Within r²SCAN, kurgantaite SrCaB5O9Cl·H2O (at a temperature of 300 K) is found to have a 100 × κC/(κP + κC) of 23.